Computed values

compound, case, theory, remark, "ΔE_vac (ref. O₂, 0 K, uncorrected) [eV]"
ferroelectric o-phase (Pca21) Hf₀.₅Zr₀.₅O₂ (001) layer between two grounded Mo (110) contacts, "8 cation planes thick, ordered alloy, bcc Mo strained to fit the film, abrupt single-domain model, polarization counted from cubic fluorite, polarized from bottom to top, with one O vacancy between cation planes 2 and 3 from the bottom, on a site that is fourfold in the bulk, one per 79 Å², neutral cell", LDA on r²SCAN+rVV10 geometries, not checked against measurements, 6.40
a shorted capacitor of polar (Pca21) Hf0.5Zr0.5O2 (001) between Ti-ended TiN(111) electrodes, "8 cation planes thick, ordered alloy, rock-salt TiN strained to fit the film, abrupt single-domain model, polarization counted from cubic fluorite, polarized from bottom to top, with one O vacancy between cation planes 1 and 2 from the bottom, on a site that is threefold in the bulk, one per 79 Å², neutral cell", RPBE on r²SCAN+rVV10 geometries, not checked against measurements; the film became distorted at an interface, 5.23
a shorted capacitor of polar (Pca21) Hf0.5Zr0.5O2 (111) between Ru(0001) electrodes, "6 cation planes thick, ordered alloy, hcp Ru strained to fit the film, abrupt single-domain model, polarization counted from cubic fluorite, polarized from bottom to top, with one O vacancy just under cation plane 3 from the bottom (by its place in the cubic fluorite), on a site that is fourfold in the bulk, one per 45 Å², neutral cell", PBEsol with a finer k-mesh on r²SCAN+rVV10 geometries, not checked against measurements, 6.07
a shorted capacitor of polar (Pca21) Hf0.5Zr0.5O2 (001) between Pt(110) electrodes, "8 cation planes thick, ordered alloy, fcc Pt strained to fit the film, abrupt single-domain model, polarization counted from cubic fluorite, polarized from bottom to top, with one O vacancy in the outermost layer at the top interface, one per 79 Å², neutral cell", r²SCAN+rVV10, not checked against measurements; the electrode is strained by up to 5.7%; an electrode reconstructed; includes a change in the film far from the defect, 3.08